First-principles data

Formula; Space group; Method; Result
Ce2O6Sn; P-3m1, trigonal; SevenNet-l3i5 (machine-learned potential); B0 181 GPa
HfO6SnSr2; I4/m, tetragonal; GGA-PBEsol; "mass density 7.072 g/cc; mean nearest-neighbor separation 2.164 Å; lattice constant a 5.698 Å; lattice parameter c 8.221 Å; smallest separation between any tin atom and another atom 2.058 Å"